When the (100) ScCo₄Sb₂ surface (P4₂/mnm, tetragonal) (3.6 Å film) is calculated with PBEsol+DMFT, the largest persistent d-electron local moment in the paramagnet is 1.571 μB, the maximum instantaneous local moment of a d shell is 1.848 μB and the effective mass enhancement is 4.595.
We ran PBEsol+DMFT on Ag₂MnCr₂S₆ (C2/m, monoclinic) and found that its largest persistent d-electron local moment in the paramagnet is 3.258 μB and its maximum instantaneous local moment of a d shell is 3.467 μB.
We ran PBEsol+DMFT on a neutral Fe vacancy (site 1 of 6) in MnFe9CoPt (P4mm) (24-atom cell) and found that its largest persistent d-electron local moment in the paramagnet is 3.059 μB and its maximum instantaneous local moment of a d shell is 3.367 μB.
We ran PBEsol+DMFT on VRhNiZn (P4mm, tetragonal) and found that its largest persistent d-electron local moment in the paramagnet is 0.442 μB, its maximum instantaneous local moment of a d shell is 1.935 μB and its effective mass enhancement is 1.399.
We ran PBEsol+DMFT on the (100) SrRuFeGe₂ surface (I4̄m2, tetragonal) (8.2 Å film) and found that its largest persistent d-electron local moment in the paramagnet is 2.079 μB and its maximum instantaneous local moment of a d shell is 2.401 μB.
When a neutral Pt antisite on the Cr site in CrCoPt₂ (P4/mmm, tetragonal) (32-atom cell) is calculated with PBEsol+DMFT, the largest persistent d-electron local moment in the paramagnet is 3.049 μB and the maximum instantaneous local moment of a d shell is 3.435 μB.
When the (010) SrCrMn₂F₈ surface (Cmmm, orthorhombic) (11.1 Å film) is calculated with PBEsol+DMFT (remark: not the ground state), the largest persistent d-electron local moment in the paramagnet is 4.926 μB and the maximum instantaneous local moment of a d shell is 4.933 μB.
When an Al-on-Ga substitution in Hf₂FeIr₂CoGa₂ (P4̄m2, tetragonal) (25% Al) is calculated with PBEsol+DMFT, the largest persistent d-electron local moment in the paramagnet is 0.604 μB and the maximum instantaneous local moment of a d shell is 1.685 μB.
When TaNbS4 (Pm) is calculated with PBEsol+DMFT, the largest persistent d-electron local moment in the paramagnet is 0.254 μB, the maximum instantaneous local moment of a d shell is 1.692 μB and the effective mass enhancement is 1.091.
We ran PBEsol+DMFT on La₂MnIr₃P₄ (P4̄m2, tetragonal) and found that its largest persistent d-electron local moment in the paramagnet is 1.624 μB and its maximum instantaneous local moment of a d shell is 2.466 μB.
We ran PBEsol+DMFT on H substituting for O (next to 2 Cu) in Sr2CuO3 (Immm) (16.7% H) and found that its largest persistent d-electron local moment in the paramagnet is 0.064 μB and its maximum instantaneous local moment of a d shell is 0.464 μB.
We ran PBEsol+DMFT on the (100) perovskite InCrO₃ surface (8.0 Å film) (remark: not the ground state) and found that its largest persistent d-electron local moment in the paramagnet is 2.906 μB and its maximum instantaneous local moment of a d shell is 3.047 μB.